Simulation summary

We ran HISS on Ca1 O6 P1 Pd1 [P312, #149] (under biaxial strain of -1.2% in the (0001) plane) (remark: doubtful: the average over energy may be far from the value at the Fermi level itself, and can even change the other way) and found that its DOS within ~0.2 eV of EF is 0.462 states/eV per atom.

When TlGa2 [I4/mmm] is calculated with DFT-PBEsol, the DOS within ~0.2 eV of EF is 0.424 states/eV per atom, the ⟨vF⟩ is 12.06 10⁵ m/s, the shear modulus (VRH average) is 5.68 GPa, the Young's modulus (Voigt–Reuss–Hill average) is 16.37 GPa, the elastic stiffness constant C11 is 49.48 GPa and the elastic stiffness constant C12 is 46.60 GPa.

When ordered CdSnS0.5Te1.5 [P4/mmm, #123] (at the lattice parameters of Pb2Sn2STe3) is calculated with DFT-r2SCAN, the DOS within ~0.2 eV of EF is 0.192 states/eV per atom.

When Ba1 La1 O1 [P4/nmm, #129] is calculated with MS-B86bl, the DOS within ~0.2 eV of EF is 1.220 states/eV per atom.

We ran DFT-PBEsol on Au [I4/mmm, #139] and found that its DOS within ~0.2 eV of EF is 0.286 states/eV per atom and its ⟨vF⟩ is 13.65 10⁵ m/s.

When Mn1 Se4 Si1 [C2/m, #12] (under biaxial strain of +0.5% in the (100) plane) is calculated with rVV10, the DOS within ~0.2 eV of EF is 0.235 states/eV per atom, the spin polarization P close to the Fermi level is -13.22 %, the maximum local spin moment is 2.853 μ_B, the total energy per atom referenced to zero strain is 0.365 meV/atom and the mean in-plane stress σ∥ (positive = tensile) is 0.574 GPa.

When ordered ZrPtGa0.5Al0.5 [P-6m2, #187] (shear strain of +4.5% between the [1-100] and [0001] directions) is calculated with SG4, the DOS within ~0.2 eV of EF is 0.548 states/eV per atom, the total energy per atom referenced to zero strain is 4.419 meV/atom and the shearing stress is 1.994 GPa.

When Al2 C2 Cr3 Nb1 [P3m1, #156] (under biaxial strain of -2% in the (0001) plane) is calculated with HISS (remark: doubtful: the average over energy may be far from the value at the Fermi level itself, and can even change the other way), the DOS within ~0.2 eV of EF is 0.252 states/eV per atom.

We ran DFT-HSE06 on Mo1 Pt2 S1 Se4 Te1 [Cm, #8] and found that its DOS within ~0.2 eV of EF is 0.194 states/eV per atom.

We ran revTPSS on Al1 Fe7 [Fm-3m, #225] and found that its DOS within ~0.2 eV of EF is 0.860 states/eV per atom, its spin polarization P close to the Fermi level is -54.24 % and its maximum local spin moment is 2.628 μ_B.

When Hf3Ti3CoSeS [P-6] is calculated with DFT-PBEsol, the DOS within ~0.2 eV of EF is 0.611 states/eV per atom, the shear modulus (VRH average) is 84.95 GPa, the Young's modulus (Voigt–Reuss–Hill average) is 215.7 GPa, the elastic stiffness constant C11 is 253.5 GPa, the elastic stiffness constant C12 is 94.73 GPa and the elastic stiffness constant C13 is 114.7 GPa.

When Au5 Cu1 In2 [Pmm2, #25] (under biaxial strain of +1% in the (010) plane) is calculated with DFT-r2SCAN (remark: doubtful: the k-mesh, or the interpolation on it, may be too coarse), the DOS within ~0.2 eV of EF is 0.298 states/eV per atom.

We ran DFT-PBEsol on Co1 Pd1 S3 [R3c, #161] and found that its DOS within ~0.2 eV of EF is 0.663 states/eV per atom.

We ran r2SCAN+D3(BJ) on Mo1 S4 Ti1 [P-6m2, #187] (under biaxial strain of +1% in the (0001) plane) and found that its DOS within ~0.2 eV of EF is 0.304 states/eV per atom, its total energy per atom referenced to zero strain is 2.633 meV/atom and its mean in-plane stress σ∥ (positive = tensile) is 2.450 GPa.

We ran DFT-PBEsol on Ge1 Pt1 Ti1 [P4/nmm, #129] and found that its DOS within ~0.2 eV of EF is 0.293 states/eV per atom.

When Nb1 Pt1 Si3 Ti1 [Amm2, #38] is calculated with DFT (LDA), the DOS within ~0.2 eV of EF is 0.485 states/eV per atom.

When LaCuPb [P63mc] (+0.75% biaxial strain in the (10-10) plane) is calculated with DFT-r2SCAN, the DOS within ~0.2 eV of EF is 0.204 states/eV per atom, the total energy per atom referenced to zero strain is 0.971 meV/atom and the mean in-plane stress σ∥ (positive = tensile) is 0.799 GPa.

When NiAs-type ScTe [P63/mmc] (+2.25% shear strain between [1-100] and [11-20]) is calculated with MS0, the DOS within ~0.2 eV of EF is 0.722 states/eV per atom, the total energy per atom referenced to zero strain is 1.186 meV/atom and the shearing stress is 0.643 GPa.

We ran BEEF-vdW on O1 Zr3 [P6322, #182] (under biaxial strain of +3% in the (11-20) plane, other dimensions fixed) and found that its DOS within ~0.2 eV of EF is 0.788 states/eV per atom, its total energy per atom referenced to zero strain is 27.84 meV/atom and its mean in-plane stress σ∥ (positive = tensile) is 7.785 GPa.

When As1 Mo1 P1 Ta1 [Imm2, #44] ([100] axis strained uniaxially by +0.75%) is calculated with DFT-r2SCAN, the DOS within ~0.2 eV of EF is 0.357 states/eV per atom, the ⟨vF⟩ is 5.065 10⁵ m/s, the total energy per atom referenced to zero strain is 0.790 meV/atom and the σ_uniaxial (tensile > 0) is 2.151 GPa.

When Ga2 In6 N1 [Fm-3m, #225] is calculated with DFT-r2SCAN (remark: doubtful), the DOS within ~0.2 eV of EF is 0.286 states/eV per atom.

We ran WC on D019 Fe3Ga [P63/mmc] (spins parallel) and found that its DOS within ~0.2 eV of EF is 0.827 states/eV per atom, its spin polarization P close to the Fermi level is 18.09 % and its maximum local spin moment is 2.107 μ_B. When Fe3Ga (Fm-3m) is measured, the ordered moment is 2.18 μB (for Fe, 298 K, site D).

When Bi1 In3 Pb1 [P21/m, #11] is calculated with DFT-PBEsol (remark: doubtful), the DOS within ~0.2 eV of EF is 0.433 states/eV per atom.

When Fe1 Pb1 Sn1 [Ima2, #46] is calculated with DFT-r2SCAN, the DOS within ~0.2 eV of EF is 0.542 states/eV per atom, the spin polarization P close to the Fermi level is -21.15 % and the maximum local spin moment is 2.554 μ_B.

We ran r2SCAN+D3(BJ) on H6 N1 O2 Sb1 [Cmmm, #65] and found that its DOS within ~0.2 eV of EF is 0.611 states/eV per atom.

When Ti4O5 [I4/m] (+2% biaxial strain in the (001) plane) is calculated with WC, the DOS within ~0.2 eV of EF is 0.508 states/eV per atom.

When In2 Ir1 [Fm-3m, #225] (at the lattice parameters of IrPb2) is calculated with BLYP, the DOS within ~0.2 eV of EF is 0.628 states/eV per atom, the ⟨vF⟩ is 6.601 10⁵ m/s, the shear modulus (VRH average) is 19.56 GPa, the Young's modulus (Voigt–Reuss–Hill average) is 48.07 GPa, the elastic stiffness constant C11 is 58.26 GPa and the elastic stiffness constant C12 is 15.12 GPa.

We ran DFT (LDA) on Co1 Sc2 Ta1 [Imm2, #44] (under biaxial strain of +2% in the (010) plane) and found that its DOS within ~0.2 eV of EF is 1.045 states/eV per atom and its ⟨vF⟩ is 2.364 10⁵ m/s.

We ran DFT-PBEsol on Co4 Cu1 Pt5 [P4/mmm, #123] and found that its DOS within ~0.2 eV of EF is 1.018 states/eV per atom, its spin polarization P close to the Fermi level is -57.47 %, its maximum local spin moment is 1.872 μ_B, its orbital contribution to the magnetic moment of the most magnetic element is 0.080 μ_B, its shear modulus (VRH average) is 115.6 GPa and its Young's modulus (Voigt–Reuss–Hill average) is 299.9 GPa.

When As2 Sc3 Se1 [P-3m1, #164] is calculated with MVS, the DOS within ~0.2 eV of EF is 0.277 states/eV per atom.

We ran r2SCAN-L on rock-salt InP [Fm-3m] and found that its DOS within ~0.2 eV of EF is 0.544 states/eV per atom and its ⟨vF⟩ is 6.514 10⁵ m/s.

We ran DFT-r2SCAN on V3NbAl2N2 [P3m1] (-1.5% biaxial strain in the (11-20) plane) and found that its DOS within ~0.2 eV of EF is 0.539 states/eV per atom, its total energy per atom referenced to zero strain is 7.006 meV/atom and its mean in-plane stress σ∥ (positive = tensile) is -6.197 GPa.